First-principles data

orthorhombic NaLiB<sub>2</sub>F<sub>8</sub> (Amm2) / DFT (PBEsol) / formation energy: -2.95 eV atom⁻¹
hexagonal HfSiC<sub>2</sub> (P-6m2) / r2SCAN meta-GGA (remark: doubtful: it includes the strain energy of another functional's geometry) / formation energy: 0.34 eV atom⁻¹
rhombohedral LiAlC<sub>2</sub>O<sub>6</sub> (R-3) / DFT-LDA / formation energy: -2.31 eV atom⁻¹
hexagonal Ti<sub>3</sub>AlC<sub>2</sub> (P6<sub>3</sub>/mmc) / PET-MAD-S 1.6 (machine-learned potential) / formation energy: -0.93 eV atom⁻¹
Zn2SeTe (P3m1) / DFT (PBE) / formation energy: -0.55 eV atom⁻¹
monoclinic Li<sub>2</sub>IrO<sub>3</sub> (C2/m) / DFT (PBEsol) / formation energy: -1.09 eV atom⁻¹
Te3MoO12 (P4/mmm) / DFT (PBEsol) / formation energy: -1.08 eV atom⁻¹
zinc-blende ZnS (F-43m) / PBE+D3(BJ) (remark: doubtful: it includes the strain energy of another functional's geometry) / formation energy: -0.88 eV atom⁻¹; vs experiment: formation enthalpy -205.98 kJ/mol, or -1.0674 eV/atom (sphalerite, 298.15 K)
1T-GeS<sub>2</sub> / PBE+D3(BJ) / formation energy: -0.35 eV atom⁻¹; vs experiment: GeS2 (phase not stated): formation enthalpy -125.4 kJ/mol (298 K)
tetragonal LaRhGe<sub>3</sub> (I4mm) / DFT (PBEsol) / formation energy: -0.82 eV atom⁻¹
orthorhombic Zr<sub>2</sub>TaNbN<sub>4</sub> (Pmm2) / optB88-vdW / formation energy: -1.67 eV atom⁻¹
rhombohedral In<sub>3</sub>AlAs<sub>3</sub>Bi (R3m) / DFT (PBE) (remark: doubtful: it includes the strain energy of another functional's geometry) / formation energy: -0.14 eV atom⁻¹
tetragonal In<sub>5</sub>Sn<sub>7</sub> (I4mm) / PET-MAD-S 1.6 (machine-learned potential) / formation energy: 0.14 eV atom⁻¹
K2WBr3I3 (R3m) / RPBE (remark: doubtful: it includes the strain energy of another functional's geometry) / formation energy: -0.78 eV atom⁻¹
cubic PbClI (F-43m) / MACE-MPA-0 (machine-learned potential) / formation energy: -0.95 eV atom⁻¹
orthorhombic Ba<sub>2</sub>ScTaO<sub>6</sub> (Amm2) / SevenNet-0 (machine-learned potential) / formation energy: -3.18 eV atom⁻¹
orthorhombic NaLaSn<sub>2</sub>O<sub>6</sub> (Imm2) / DFT (PBEsol) / formation energy: -2.22 eV atom⁻¹
tetragonal SnPb<sub>5</sub>Ge<sub>6</sub> (P-4m2) / revPBE / formation energy: 0.19 eV atom⁻¹
monoclinic Ga<sub>5</sub>AlAs<sub>6</sub> (Pm) / PET-OMat-S (machine-learned potential) / formation energy: -0.36 eV atom⁻¹
orthorhombic ZrTaTi<sub>2</sub>Si<sub>4</sub> (Pmmm) / DFT (PBEsol) / formation energy: -0.53 eV atom⁻¹
HgZnSeTe (P3m1) / DFT-LDA / formation energy: -0.21 eV atom⁻¹
SnSiS<sub>2</sub>Se<sub>2</sub>, two-dimensional (2D) nanosheet / SevenNet-0 (machine-learned potential) / formation energy: -0.40 eV atom⁻¹
monoclinic La<sub>2</sub>Pd<sub>2</sub>ZnSn (Pc) / PET-OMat-S (machine-learned potential) / formation energy: -0.75 eV atom⁻¹
hexagonal ordered Mo<sub>0.5</sub>W<sub>0.5</sub>S<sub>2</sub> (P-6m2) / PBE+D3(BJ) / formation energy: -0.98 eV atom⁻¹
orthorhombic HfVTi<sub>2</sub>O<sub>8</sub> (Cmm2) / SCAN (remark: doubtful: it includes the strain energy of another functional's geometry) / formation energy: -3.32 eV atom⁻¹
trigonal NaLiGe<sub>4</sub>O<sub>6</sub> (P-3m1) / revPBE (remark: doubtful: it includes the strain energy of another functional's geometry) / formation energy: -1.07 eV atom⁻¹
trigonal Cd<sub>4</sub>Zn<sub>2</sub>S<sub>3</sub>Se<sub>3</sub> (P3m1) / PBE+D3(BJ) (remark: doubtful: it includes the strain energy of another functional's geometry) / formation energy: -0.64 eV atom⁻¹
monoclinic In<sub>2</sub>GaSbAs<sub>2</sub> (Cm) / rSCAN (remark: doubtful: it includes the strain energy of another functional's geometry) / formation energy: -0.32 eV atom⁻¹
monoclinic Zr<sub>5</sub>CN<sub>4</sub> (C2/m) / DFT (PBEsol) / formation energy: -1.79 eV atom⁻¹
rhombohedral MoRe<sub>3</sub>S<sub>4</sub>Te<sub>4</sub> (R3m) / SevenNet-l3i5 (machine-learned potential) / formation energy: -0.47 eV atom⁻¹
NaScW2O8 (I-4) / r2SCAN meta-GGA / formation energy: -2.64 eV atom⁻¹
trigonal SnHgZnTe<sub>3</sub> (P3m1) / PBE+D3 (remark: doubtful: it includes the strain energy of another functional's geometry) / formation energy: -0.15 eV atom⁻¹